DFT results

When Ag3AuTeSe in Cm is calculated with r2SCAN+D3(BJ) (remark: doubtful: the cell and its end members may not have kept one structure), the enthalpy of mixing ΔH_mix from the P4mm end members Ag4TeSe and Au4TeSe is -19.66 meV per atom.